Simulation summary

- amorphous SiO2 with 4.1 OH per nm², etch step (*O)SiF3 + SF4(g) → *OSF3 + SiF4(g) (SF4 breaking the last Si-O back bond; once the site has reacted with 2 HF), at the Si that starts bonded to F at 1.56, F at 1.57, F at 1.57 and O at 1.60 Å, whose 1.60 Å bond breaks, 1.45 nm² cell: RPBE//r2SCAN+rVV10 (remark: not checked against measurements; a better way to the gas may need less; one patch of a glass that a learned potential made; one site of one small amorphous model; the surface is metastable, as it has a lower form) E_des of the gaseous product -0.20 eV